DFT results

formula; space group; case; functional; remark; result
Zr₃Sn (001); Cmcm, orthorhombic; 10.3 Å slab; r2SCAN+SOC; -; density of states N(E) averaged over approximately EF ± 0.2 eV 1.176 states/eV per atom
FeIr₄Zn; -; film with its surfaces parallel to the (110) planes, thickness ≈ 8 Å; BEEF-vdW; not the ground state; "density of states N(E) averaged over approximately EF ± 0.2 eV 1.187 states/eV per atom; spin polarization near the Fermi level 0.73 %; largest on-site spin moment 2.698 Bohr magnetons"
CrIrGa₂ (110); Fm3̄m, cubic; 10.7 Å slab; r²SCAN; -; "density of states N(E) averaged over approximately EF ± 0.2 eV 0.318 states/eV per atom; spin polarization near the Fermi level 9.70 %; largest on-site spin moment 3.642 Bohr magnetons"
Hf4GaGeC2; P-6m2; (11-20) surface, 8.2 Å film; PBEsol; -; density of states N(E) averaged over approximately EF ± 0.2 eV 0.598 states/eV per atom